First-principles data

orthorhombic Ag2CaSiS4 [Pmn21, no. 31], (001) in-plane biaxial strain of +1.5% by r²SCAN => onset of strong absorption (10 per μm) 3.487 eV, reflectance at 589 nm 18.38 %, refractive index at 589 nm 2.501, extinction coefficient at 589 nm 0.000, refractive index at 193 nm 2.066, extinction coefficient at 193 nm 1.377
tetragonal Cs2ScI5 [P4/mmm, no. 123] by GGA-PBEsol (remark: doubtful) => hole mass (harmonic mean over directions) 0.783 m_e
Ir4HgGa3 [P4/mmm] by GGA-PBEsol => density of states within about 0.2 eV of the Fermi level 0.409 states/eV per atom
trigonal TiSn2O6 [P-31m, no. 162], P-31m atomic arrangement with 33% mixed pairs by r²SCAN => volume 11.4 Å³/atom
trigonal Y3Zn2Ga [P-3m1, no. 164] by SevenNet-0 (machine-learned potential) => elastic constant C44 19.14 GPa, Poisson's ratio (Hill average) 0.357, longitudinal speed of sound in a polycrystal 3.977 km/s, transverse speed of sound in a polycrystal 1.873 km/s, elastic Debye temperature 220.8 K
cubic ZrPdAuIn [F-43m, no. 216], +2% biaxial strain parallel to (111), zero out-of-plane strain by HSE => density of states within about 0.2 eV of the Fermi level 0.335 states/eV per atom, mean Fermi velocity 7.618 10⁵ m/s
tetragonal AgSc2AsSe2 [I-4m2, no. 119] by r²SCAN => elastic constant C13 49.24 GPa, elastic constant C33 55.77 GPa, elastic constant C44 9.88 GPa, Poisson's ratio (Hill average) 0.426, longitudinal speed of sound in a polycrystal 3.899 km/s, transverse speed of sound in a polycrystal 1.402 km/s
rhombohedral Ru2Co3Si10 [R-3m, no. 166], at p = 2.5 GPa by GGA-PBEsol => density of states within about 0.4 eV of the Fermi level 0.388 states/eV per atom
rhombohedral Rh2RuAl4 [R3m, no. 160], (0001) in-plane biaxial strain of +1% by HSE => energy relative to the unstrained cell 2.695 meV/atom, mean in-plane stress, positive in tension 2.865 GPa
orthorhombic Cu2CrSiSe4 [Pmn21, no. 31], (100) in-plane biaxial strain of +1.2% by HSE => magnetic moment 0.50 μB/atom
cubic scandium disilicide (ScSi2) [Fm-3m, no. 225] by GGA-PBEsol => formation energy 0.04 eV/atom
orthorhombic MnCo3Pd [Imm2, no. 44] by GGA-PBEsol (remark: doubtful) => density of states within about 0.2 eV of the Fermi level 1.311 states/eV per atom, spin polarisation near the Fermi level -27.08 %, largest spin moment on one atom 1.506 μB
tetragonal Ta3Ru4Ti [I4/mmm, no. 139] by PET-OMat-S (machine-learned potential) => shear modulus (Hill average) 74.39 GPa, Young's modulus (Hill average) 202.0 GPa, elastic constant C11 340.2 GPa, elastic constant C12 195.5 GPa, elastic constant C13 191.8 GPa, elastic constant C33 297.1 GPa
rhombohedral Co2Pd2Ni3 [R3m, no. 160] by BEEF-vdW => density of states within about 0.2 eV of the Fermi level 1.269 states/eV per atom, spin polarisation near the Fermi level -70.00 %, largest spin moment on one atom 1.825 μB
trigonal CV2 [P-3m1, no. 164], (11-20) in-plane biaxial strain of +1% by PET-OMAD-S (machine-learned potential) => energy relative to the unstrained cell 3.168 meV/atom, mean in-plane stress, positive in tension 4.641 GPa
rhombohedral Ca3SO6 [R-3, no. 148], in the Ca3SeO6 lattice by DFT-LDA => hole mass (harmonic mean over directions) 2.304 m_e
cubic MgTiFe4 [F-43m, no. 216] by GGA-PBEsol (remark: doubtful) => formation energy -0.16 eV/atom
rhombohedral Zn2SnHfO6 [R3, no. 146] by DFT-LDA => electron effective mass 0.29 m_e
tetragonal BaCu2SnGe [I4mm, no. 107], (001) in-plane biaxial strain of +2.4% by r2SCAN+SOC => density of states within about 0.2 eV of the Fermi level 0.410 states/eV per atom
La2NiAlO6 [R-3], spins alternating (0001) planes by GGA-PBEsol => density of states within about 0.4 eV of the Fermi level 0.242 states/eV per atom, largest spin moment on one atom 0.696 μB, energy relative to the ferromagnetic start 11.09 meV per Ni atom
rhombohedral Au2SbSe [R-3m, no. 166] by PET-MAD-S 1.6 (machine-learned potential) => shear modulus (Hill average) 17.49 GPa, Young's modulus (Hill average) 49.27 GPa, elastic constant C11 112.9 GPa, elastic constant C12 68.42 GPa, elastic constant C13 84.77 GPa, elastic constant C33 108.8 GPa
trigonal MnNiS2O8 [P-3m1, no. 164] by HSE12s (remark: without LO-TO splitting) => highest zone-center phonon 1301 cm-1
monoclinic TiWNiAl5 [P2, no. 3], uniaxial [010] strain of +3% by LDA+SOC => density of states within about 0.2 eV of the Fermi level 0.651 states/eV per atom
Hf2Sn3S6Se4 [P3m1], at 1 GPa by HSE06+D3 => electron effective mass 0.51 m_e